First-principles data

HISS run on H interstitial near the GeO2–Ge(110) interface, depth of 1.3 Å in amorphous GeO2 from interface 2, 1 O neighbor(s) in charge state +1, 1 O neighbor(s) in charge state -1 (remark: one site in one model; one charge is only metastable; its rebonding leaves an atom further out short of a bond; the H stays a proton, with its electrons on the stack's own atoms; the same calculation in HSE06 missed its lab check) finished: ε(+1/0) − E_VBM, Ge = 1.16 eV
HISS run on H interstitial near the Al2O3–Ge(001) interface, 0.5 Å into the amorphous Al2O3 from interface 2, the lower (001) face of Ge against Al2O3, bonded to 1 O at charge +1, bonded to 1 O at charge -1 (remark: one site in one model; one charge is only metastable; the H stays a proton, with its electrons on the stack's own atoms; not converged with the cell's size; the same calculation in HSE06 missed its lab check) finished: ε(0/-1) − E_VBM, Ge = -0.27 eV